Calculated properties

We ran rev-vdW-DF2 on MoO2Cl2 adsorbed on Mo(110) precovered with 8.0 Cl per nm² (1.12 nm² cell) (remark: the layer rearranges into a higher form than its reference, and a lower one may exist) and found that its shortest bond from adsorbate Mo to surface Mo is 2.54 Å, its shortest bond from adsorbate Cl to surface Mo is 2.67 Å, its shortest bond from adsorbate O to surface Mo is 2.03 Å, its longest Mo-Cl bond length within the adsorbate is 2.51 Å and its longest Mo-O bond length within the adsorbate is 2.13 Å.